SrGaPO in P63mc, holes
functional: HSE06 with spin–orbit coupling
absolute Seebeck coefficient S(T = 900 K) at doping level N = 1e+18 cm⁻³: 676 μV K⁻¹
absolute Seebeck coefficient S(T = 900 K) at doping level N = 1e+19 cm⁻³: 478 μV K⁻¹
absolute Seebeck coefficient S(T = 900 K) at doping level N = 1e+20 cm⁻³: 285 μV K⁻¹
absolute Seebeck coefficient S(T = 900 K) at doping level N = 1e+21 cm⁻³: 108 μV K⁻¹

La3AgSnS7 in P63, #173, negative charge carriers (e⁻)
functional: r²SCAN with spin–orbit coupling
absolute Seebeck coefficient S(T = 900 K) at doping level N = 1e+18 cm⁻³: -748 μV K⁻¹
absolute Seebeck coefficient S(T = 900 K) at doping level N = 1e+19 cm⁻³: -549 μV K⁻¹
absolute Seebeck coefficient S(T = 900 K) at doping level N = 1e+20 cm⁻³: -351 μV K⁻¹
absolute Seebeck coefficient S(T = 900 K) at doping level N = 1e+21 cm⁻³: -152 μV K⁻¹

Sr2InTaO6 in Fm-3m, electrons
functional: r²SCAN with spin–orbit coupling
absolute Seebeck coefficient S(T = 900 K) at doping level N = 1e+18 cm⁻³: -860 μV K⁻¹
absolute Seebeck coefficient S(T = 900 K) at doping level N = 1e+19 cm⁻³: -661 μV K⁻¹
absolute Seebeck coefficient S(T = 900 K) at doping level N = 1e+20 cm⁻³: -463 μV K⁻¹
absolute Seebeck coefficient S(T = 900 K) at doping level N = 1e+21 cm⁻³: -268 μV K⁻¹

SrSi6N8 in Imm2, #44, negative charge carriers (e⁻)
functional: HSE06 with spin–orbit coupling
absolute Seebeck coefficient S(T = 900 K) at doping level N = 1e+18 cm⁻³: -683 μV K⁻¹
absolute Seebeck coefficient S(T = 900 K) at doping level N = 1e+19 cm⁻³: -485 μV K⁻¹
absolute Seebeck coefficient S(T = 900 K) at doping level N = 1e+20 cm⁻³: -288 μV K⁻¹
absolute Seebeck coefficient S(T = 900 K) at doping level N = 1e+21 cm⁻³: -106 μV K⁻¹